{"formula": "orthorhombic CsCeScS5", "sg": "Cmcm", "xc": "r2SCAN+rVV10", "valence-band separation Ev1 − Ev2 [eV]": 0.25}
{"formula": "orthorhombic ScNiCu", "sg": "Cmcm", "xc": "r²SCAN", "cell volume per atom [Å³/atom]": 14.5}
{"formula": "tetragonal Cu4Sb", "sg": "I4/m", "xc": "r²SCAN", "ε2 at 3 eV excluding the intraband (Drude) term": 11, "ε2 at 5 eV excluding the intraband (Drude) term": 8.0}
{"formula": "tetragonal LaEuIr2B2N2", "sg": "P4mm", "xc": "r²SCAN", "mean ε2 over 800–2500 nm (interband only, no Drude term)": 19}
{"formula": "triclinic BaYMgNbO6", "sg": "P1", "xc": "r²SCAN", "rate of change of the band gap with pressure [meV/GPa]": 10.9, "calculated band-gap deformation potential dE_g/d ln V [eV]": -1.52, "calculated derivative of the smallest direct gap with respect to ln V [eV]": -1.57, "inverse volume compressibility [GPa]": 139}
{"formula": "MgAg2Zn3", "sg": "C2/m", "xc": "r²SCAN", "reflectance (λ = 450 nm) [%]": 76, "reflectance (λ = 550 nm) [%]": 75, "reflectance (λ = 633 nm) [%]": 76, "reflectance (λ = 650 nm) [%]": 76}
{"formula": "Sr3Sc2O5Br2", "sg": "I4/mmm", "xc": "r2SCAN+rVV10", "in-plane (ab) electron effective mass [m_e]": 0.56}
{"formula": "orthorhombic Sr3Pd", "sg": "Pnma", "xc": "r²SCAN", "distance between the nearest strontium and palladium atoms [Å]": 3.07}
{"formula": "monoclinic AgNp2I8", "sg": "C2/m", "xc": "r2SCAN+rVV10", "cell volume per atom [Å³/atom]": 37.3}
{"formula": "monoclinic Na3Tl3FeBr8", "sg": "C2/m", "xc": "r2SCAN+U+rVV10", "E(VB) − E(VB−1) in the spin channel of the valence-band maximum [eV]": 0.13}
{"formula": "monoclinic Ba2CeUS6", "sg": "P21/c", "xc": "r2SCAN+rVV10", "uranium 5f occupation number per atom": 2.8, "centroid of the occupied U 5f PDOS (E_VBM = 0) [eV]": -2.12, "sulfur 3p occupation number per atom": 4.8, "centroid of the occupied S 3p PDOS (E_VBM = 0) [eV]": -3.08}
{"formula": "triclinic SmMn(SeO3)2Cl", "sg": "P-1", "xc": "r2SCAN+U", "distance between the nearest selenium and oxygen atoms [Å]": 1.70, "distance between the nearest manganese and oxygen atoms [Å]": 2.16, "distance between the nearest samarium and oxygen atoms [Å]": 2.36, "distance between the nearest manganese and chlorine atoms [Å]": 2.65}